Computed values

With r²SCAN, we obtain for C14 NdOs2 a permittivity at 633 nm (ε1) of -4.6 and a permittivity at 633 nm (ε2) of 35.